Calculated properties

[SevenNet-0 (machine-learned potential)] CoNiGeSi [P2_1]: average volume per atom = 12 A^3/atom